Simulation summary

Task: estimate the SevenNet-0 (machine-learned potential) result for ordered Ge₁.₅Si₁.₅N₄ (space group R-3m, no. 166).
Answer: softest optical mode frequency at q = 0 (negative if unstable) 140.2 1/cm

Task: estimate the MACE-MPA-0 (machine-learned potential) result for a sheet of ZnPbO₂.
Answer: softest optical mode frequency at q = 0 (negative if unstable) 121.1 1/cm

Q: What does PET-OMat-S (machine-learned potential) give for hexagonal WSi₂ (space group P6₂22, no. 180)?
A: The softest optical mode frequency at q = 0 (negative if unstable) is 137.7 1/cm.

Task: estimate the PET-MAD-S 1.6 (machine-learned potential) result for Ta2O5 (space group Cmmm) (+0.75% biaxial strain in the (001) plane).
Answer: softest optical mode frequency at q = 0 (negative if unstable) -37.06 1/cm

Task: estimate the PBE result for GeBi₂SeTe₃ (space group Imm2, no. 44).
Answer: softest optical mode frequency at q = 0 (negative if unstable) -66.47 1/cm

Q: What does PET-OMAD-S+D3(BJ) (machine-learned potential) give for ScPS₂Te₂ (space group C2, no. 5)?
A: The softest optical mode frequency at q = 0 (negative if unstable) is 29.55 1/cm.

Q: What does PBEsol give for Zn₃S₂Te (space group P3m1, no. 156)?
A: The softest optical mode frequency at q = 0 (negative if unstable) is 47.35 1/cm.

Task: estimate the MACE-MPA-0 (machine-learned potential) result for HfGe₂TaO₈ (space group C222, no. 21).
Answer: softest optical mode frequency at q = 0 (negative if unstable) 70.73 1/cm

Q: What does r²SCAN give for cubic antiperovskite Li₃OBr?
A: The softest optical mode frequency at q = 0 (negative if unstable) is 165.6 1/cm.

Q: What does MACE-MPA-0 (machine-learned potential) give for Zr₃TaTi₄Si₈ (space group Pmm2, no. 25)?
A: The softest optical mode frequency at q = 0 (negative if unstable) is -44.90 1/cm.

Task: estimate the PBE result for YLuSi₂O₇ (space group C2/m, no. 12).
Answer: softest optical mode frequency at q = 0 (negative if unstable) 63.48 1/cm

Q: What does PET-OMAD-S (machine-learned potential) give for NaAgB₂Se₄ (space group I422, no. 97)?
A: The softest optical mode frequency at q = 0 (negative if unstable) is -42.92 1/cm.

Task: estimate the PET-OMAD-S (machine-learned potential) result for Pd₅Hg (space group P3m1, no. 156).
Answer: softest optical mode frequency at q = 0 (negative if unstable) 20.30 1/cm

Q: What does PET-OMAD-S+D3(BJ) (machine-learned potential) give for InGa₃Al₂N₆ (space group Cm, no. 8)?
A: The softest optical mode frequency at q = 0 (negative if unstable) is 93.63 1/cm.

Q: What does r²SCAN give for RuFeTe₂Se₂ (space group P2/m, no. 10) (+1.5% biaxial strain parallel to (100)) (remark: doubtful)?
A: The softest optical mode frequency at q = 0 (negative if unstable) is 113.6 1/cm.

Task: estimate the PET-OMat-S (machine-learned potential) result for HfSi3C2Ge2 (space group P3m1).
Answer: softest optical mode frequency at q = 0 (negative if unstable) 58.95 1/cm

Task: estimate the PBE result for ordered Hf₀.₅Ti₀.₅O₂ (space group I-4m2, no. 119) (pressurized to 15 GPa).
Answer: softest optical mode frequency at q = 0 (negative if unstable) 53.54 1/cm, direction-averaged optical dielectric constant 5.367, n∞ (orientational average) 2.317 and optical anisotropy Δn (ne − no) -0.164
Measurements on Hf0.5Ti0.5O2 (orthorhombic, Pbcn) find a refractive index of 2.08 (film, at 550 nm, as deposited, XPS Hf:Ti 0.48:0.52).

Q: What does r²SCAN+rVV10 give for ZrGeTe (space group P4/nmm, no. 129) (ε = +2.4% along [001], all other strain components zero)?
A: The softest optical mode frequency at q = 0 (negative if unstable) is 85.89 1/cm.

Task: estimate the PET-OMAD-S (machine-learned potential) result for ordered Mg₀.₅Cd₀.₅Te (space group P4/mmm, no. 123) (-1.5% axial strain in the [001] direction).
Answer: softest optical mode frequency at q = 0 (negative if unstable) 20.53 1/cm

Task: estimate the MACE-MPA-0 (machine-learned potential) result for a sheet of GaS.
Answer: softest optical mode frequency at q = 0 (negative if unstable) 73.19 1/cm

Task: estimate the SevenNet-l3i5 (machine-learned potential) result for BaSrZr2O6 (space group Amm2).
Answer: softest optical mode frequency at q = 0 (negative if unstable) -35.86 1/cm

Task: estimate the PBE+D3(BJ) result for hexagonal ZnTe (space group P6₃mc, no. 186).
Answer: softest optical mode frequency at q = 0 (negative if unstable) 39.87 1/cm

Task: estimate the PET-MAD-S 1.6 (machine-learned potential) result for Li5Sb (space group R32).
Answer: softest optical mode frequency at q = 0 (negative if unstable) 116.0 1/cm

Task: estimate the PET-OMAD-S (machine-learned potential) result for TaTi₃Si₃Ge (space group Pm, no. 6).
Answer: softest optical mode frequency at q = 0 (negative if unstable) -34.56 1/cm

Task: estimate the PET-OMAD-S (machine-learned potential) result for ordered Sn₀.₂₅Ge₀.₇₅S (space group Cmmm, no. 65).
Answer: softest optical mode frequency at q = 0 (negative if unstable) -113.3 1/cm

Q: What does PET-OMat-S (machine-learned potential) give for ordered Sn₀.₁Si₀.₄Ge₀.₅ (space group Cm, no. 8)?
A: The softest optical mode frequency at q = 0 (negative if unstable) is 54.48 1/cm.

Task: estimate the PBEsol result for Sc₂YN₃ (space group P-3m1, no. 164).
Answer: softest optical mode frequency at q = 0 (negative if unstable) 94.02 1/cm

Q: What does PET-OMat-S (machine-learned potential) give for collapsed tetragonal CaFe2As2 (space group I4/mmm)?
A: The softest optical mode frequency at q = 0 (negative if unstable) is 149.5 1/cm.

Q: What does PBE give for ordered ZnS₀.₅Te₀.₅ (space group P3m1, no. 156) (pressurized to 1 GPa)?
A: The softest optical mode frequency at q = 0 (negative if unstable) is 46.60 1/cm.

Q: What does PET-OMat-S (machine-learned potential) give for Nb2W2CN (space group P4mm)?
A: The softest optical mode frequency at q = 0 (negative if unstable) is 117.5 1/cm.

Task: estimate the PET-OMat-S (machine-learned potential) result for MnFe₄Pd₂Ni₃ (space group P4mm, no. 99).
Answer: softest optical mode frequency at q = 0 (negative if unstable) 59.45 1/cm

Q: What does PBE give for MgSiN₂ (space group P3m1, no. 156) (lattice fixed to that of MgGeN₂)?
A: The softest optical mode frequency at q = 0 (negative if unstable) is 222.3 1/cm.